Computed values

formula & symmetry & system & method & computed Eg [eV] \\
\hline
(101) Ta5Mo4 surface & I4/mmm, #139 & 12.1-Å-thick slab & r²SCAN+SOC & 0.00 \\